Computed values

- wurtzite AlN co-doped with Mg (16.7% of cation sites) and Si (16.7% of cation sites), (0001) growth plane, -3% biaxial strain, disorder represented by a single quasi-random Al32Mg8Si8N48 supercell: r2SCAN+rVV10 average AIM (Bader) charge of Si 3.17 e